DFT results

crystal & system & theory & remark & binding energy (positive if bound) relative to interstitial H 5.0 Å into the amorphous InGaZnO$_4$, Fermi level at the VBM of amorphous InGaZnO$_4$ [eV] \\
\hline
O vacancy with added H near the amorphous SiO$_2$/amorphous InGaZnO$_4$ interface (model 2) & 3.2 Å into the a-InGaZnO$_4$ from interface 1 & r2SCAN & one site in one model; a nearby site is lower; a lower state of another sort isn't counted; a lower structure may be missing; the passivant doesn't stay bonded at the defect; includes a wider rearrangement of the stack; an unsure charge correction; not checked against measurements & 1.75 \\